* ordered Sn0.25Ge0.625Si0.125 in P1: GFN1-xTB (tight binding) volume per atom 25.8 A^3/atom